## rhombohedral NaCdIn$_{3}$(P$_{2}$S$_{6}$)$_{3}$ (space group R3)
r²SCAN+rVV10 results
volumetric mass density: 3.15 g/cc
energy relative to competing phases: 0 meV atom⁻¹
cohesive energy E$_{c}$: 3.56 eV atom⁻¹

## orthorhombic NiGe (space group Pnma), (001) surface, no spin
DFT (r2SCAN) results
surface energy σ: 1.46 J/m2

## GaTh2N2 (space group P4/nmm), (112) surface
DFT (LDA) results
work function: 2.45 eV

## triclinic CsAgHg$_{2}$Si$_{2}$Te$_{6}$ (space group P$\bar{1}$)
r²SCAN+rVV10 results
formation energy: -0.30 eV atom⁻¹

## ZrCl2 (space group P-1)
r²SCAN+rVV10 results
modulus of rigidity: 23 GPa
Young's modulus: 55 GPa

## trigonal Ba$_{3}$SrZr$_{2}$Nb$_{2}$O$_{12}$ (space group P$\bar{3}$)
DFT (r2SCAN) results
volume per atom: 14.9 Å^3/atom

## rhombohedral Sr$_{2}$BiAlO$_{6}$ (space group R$\bar{3}$)
hybrid DFT (HSE06) results
calculated band gap: 2.51 eV

## cubic Fe$_{2}$Mo$_{3}$O$_{12}$ (space group Ia$\bar{3}$d)
r²SCAN+U results
net magnetization: 0.00 Bohr magnetons per atom